First-principles data

Calculations on CoNiCuSn [Amm2] (1 + 1 superlattice) with DFT (r2SCAN) (remark: doubtful: it includes the strain energy of another functional's geometry) yield a formation energy of 0.1 eV/atom.
Calculations on Hf2TaNbSi2 [Pma2, No. 28] (1 + 1 superlattice) with PET-MAD-S 1.6 (machine-learned potential) yield a shear modulus (Hill average) of 101.2 GPa, a Young's modulus (Hill average) of 248.7 GPa, a Poisson's ratio (Hill average) of 0.229, a longitudinal speed of sound in a polycrystal of 5.109 km/s, a transverse speed of sound in a polycrystal of 3.028 km/s and an elastic Debye temperature of 386.6 K.